r²SCAN+rVV10 predicts that Fm-3m LaS(100) on Ia-3 Tm2O3(110) has a closest atomic contact across the interface of 2.46 Å and an interface dipole potential of 0.64 eV.